compound  symmetry  functional  result
Hf1 Mo1 N4 Rb2  I-4  r²SCAN  electron eff. mass (ab plane) 0.63 m0; electron m* (∥ c) 1.4 m0
CaCd5Cl12  C2/m  r²SCAN+rVV10  electron m* (∥ b) 0.39 m0; electron effective mass along [100] 0.39 m0; me* (⊥ ab) 0.51 m0
CsRb2AlAs2  Ibam  r²SCAN+rVV10  electron effective mass along [100] 0.21 m0; electron m* (∥ b) 0.23 m0; electron m* (∥ c) 0.25 m0
Cu2 Mo1 O12 Sr4 W1  P4/m  r²SCAN  electron eff. mass (ab plane) 1.0 m0
C8H16N2O4  P21/c  r²SCAN+rVV10  electron effective mass in a direction tilted 2 degrees from the a axis 14 m0; conduction-band effective mass at 2° from the normal to the (001) plane 21 m0; electron m* (∥ b) 21 m0
Br6 Ga2 Zr1  P2_1/c  r²SCAN+rVV10  electron m* (∥ c) 1.6 m0; electron m* (∥ b) 1.6 m0; effective electron mass along a* 7.7 m0
Br6 Cs2 K1 Y1  P2_1/c  r²SCAN+rVV10  me* (⊥ ab) 2.1 m0; electron m* (∥ b) 3.5 m0; electron effective mass along [100] 4.4 m0
K5AgBi2  R-3m  r²SCAN+rVV10  electron eff. mass (ab plane) 0.18 m0; electron m* (∥ c) 0.14 m0